Computed values

[DFT-PBEsol] LuZrTi2P2 [I4mm]: bulk modulus = 138 GPa
[DFT-PBEsol] In2CO [P-4m2]: formation energy = -0.17 eV/atom
[HISS] HfTiAgCu [P4mm]: density of states within about 0.2 eV of the Fermi level = 0.419 states/eV per atom, mean Fermi velocity = 4.787 10⁵ m/s
[DFT (r2SCAN)] Nb3Au [Pm-3n], biaxially strained by +3% in the (111) plane, cell otherwise fixed: mean distance to the nearest neighbour = 2.737 Å, shortest distance from Nb to its first shell of neighbours = 2.661 Å, longest distance from Nb to its first shell of neighbours = 3.328 Å